Within r2SCAN, Cd on Zr's site in ZrSiO4 (I41/amd) is found to have a nearest-neighbour Cd–O distance, charge state 0 of 2.15 angstrom, a displacement of Cd from the lattice site in charge state 0 of 0.23 angstrom, a nearest-neighbour Cd–O distance, charge state -1 of 2.21 angstrom, a displacement of Cd from the lattice site in charge state -1 of 0.04 angstrom, a nearest-neighbour Cd–O distance, charge state -2 of 2.22 angstrom and a displacement of Cd from the lattice site in charge state -2 of 0.00 angstrom.